Calculated properties

AgRbSe4 (P212121), Sb_Se center, 4a site at (0.14, 0.36, 0.82)
functional: r2SCAN+rVV10 with HSE06 band edges
zero phonon line (hole capture at charge -1): 1.12 eV
relaxation energy (hole capture at charge -1): 0.25 eV
mean phonon energy (hole capture at charge -1): 12 meV
lower bound on the Huang Rhys factor (hole capture at charge -1): 19.9
classical barrier to nonradiative capture (hole capture at charge -1): 0.78 eV
emission peak if radiative (hole capture at charge -1): 0.88 eV

barium magnesium carbonate (R-3), Li_Mg center
functional: DD-RSH-CAM
remark: further charges may be stable
transition level above valence band (0/-1): 2.06 eV
transition level below conduction band (0/-1): 6.97 eV

IrCr2B2 (Pnnm), (100) facet, top layer Cr, then IrB2
functional: r2SCAN
tensile surface stress averaged over directions: 1.3 N/m

monoclinic hafnium(IV) oxide (P21/c), Cu_i–Y_Hf
functional: r2SCAN
transition level above valence band (+2/+1): 0.57 eV
transition level above valence band (+1/0): 1.94 eV
transition level above valence band (0/-2): 4.19 eV

cadmium carbodiimide (R-3m), neutral V_C center, C-rich growth conditions
functional: r2SCAN
unrelaxed formation energy: 8.01 eV
change of net moment: 2 μB

TaxY1−xB2 (x = 0.5) (P6/mmm), random alloy
functional: r2SCAN
mean nearest neighbour distances (Ta–B): 2.53 Å
mean nearest neighbour distances (Y–B): 2.58 Å

MgBeSn2P4 (I-4), C on P's site
functional: HSE06
remark: further charges may be stable
transition level above valence band (0/-1): 0.15 eV
transition level below conduction band (0/-1): 1.72 eV

LaSiAs3 (Pna21), (010) surface, ending in As over Si2As, from the bulk band edges
functional: r2SCAN
ionization potential: 5.35 eV

GeSiSe3 (C2/m), Se on Si's site, in the growth that favours it most
functional: r2SCAN+rVV10 with HSE06 band edges
remark: further charges may be stable
formation energy with Fermi level at valence band top (charge 0): 2.51 eV
formation energy with Fermi level at valence band top (charge -1): 2.96 eV
formation energy with Fermi level at valence band top (charge -2): 3.67 eV

AlInSb2 (R3m), (11-20) facet, top layer AlInSb2, then AlInSb2
functional: r2SCAN+rVV10
empty surface states below conduction bottom: 0.18 eV
tensile surface stress averaged over directions: 0.6 N/m

AgBiCr2O8 (I-4), Bi on Ag's site, in equilibrium with the phases into which the crystal would decompose
functional: r2SCAN with HSE06 band edges
remark: further charges may be stable; By its imaginary polar vibration the perfect crystal would distort at 0 K, and these numbers are for the undistorted form
formation energy with Fermi level in mid gap: -1.15 eV

diamond (carbon), Si_C–Be_C
functional: r2SCAN
transition level above valence band (0/-1): 3.26 eV
transition level above valence band (-1/-2): 3.93 eV

Bi2CaO6 (P-31m), (10-11) facet, top layer O, then O and Bi
functional: r2SCAN
outer atoms move out from slab middle (O): -0.05 Å

Y2Br5 (P21/m)
functional: r2SCAN+rVV10
nearest neighbours (Y–Br): 2.83 Å

molybdic anhydride (Pna21), N_O center, 4a site at (0.25, 0.27, 0.04)
functional: r2SCAN with HSE06 band edges
unpaired electrons (charge +3): 0.00
unpaired electrons (charge +2): 1
unpaired electrons (charge +1): 0.00
unpaired electrons (charge -1): 0.00

CuGaSnS4 (I-4), (110) surface, ending in half a plane of GaS2 over CuSnS2
functional: r2SCAN
outer atoms move out from slab middle (S): -0.14 Å
outer atoms move out from slab middle (Ga): -0.57 Å

perovskite lanthanum rhodium oxide, C_O center, on the 4c site with fractional coordinates (0.48, 0.25, 0.6)
functional: HSE06
remark: further charges may be stable
transition level above valence band (+1/0): 1.10 eV
transition level below conduction band (+1/0): 1.04 eV
transition level above valence band (0/-1): 1.74 eV
transition level below conduction band (0/-1): 0.39 eV

Zn2CoLa (Cmcm), (001) facet, top layer Zn, then LaCo
functional: r2SCAN
surface energy: 1.17 J/m²

WPdBaO6 (P312), (11-22) facet, top layer O, then 2 O
functional: r2SCAN
filled surface states above valence top: 0.19 eV
empty surface states below conduction bottom: 1.16 eV
tensile surface stress averaged over directions: 0.3 N/m

beta-yttrium(III) fluoride, (010) facet, top layer F, then YF, from the bulk band edges
functional: HSE06
electron affinity: 0.52 eV

elemental silicon, Cl_i–S_Si
functional: r2SCAN
transition level above valence band (+1/0): 0.65 eV

Sn3Sr9O2 (P-3m1), (0001) facet, top layer Sr3Sn, then O, Sr3Sn and O
functional: r2SCAN
outer atoms move out from slab middle (Sr): 0.03 Å
outer atoms move out from slab middle (Sn): -0.18 Å

Ga2MgSe2S2 (R-3m), Mg_Ga center
functional: r2SCAN+rVV10 with HSE06 band edges
unpaired electrons (charge +1): 0.00
unpaired electrons (charge 0): 1
unpaired electrons (charge -1): 0.00

PdGeF6 (R-3), (01-12) facet, top layer F, then 2 F, from the bulk band edges
functional: r2SCAN
ionization potential: 9.01 eV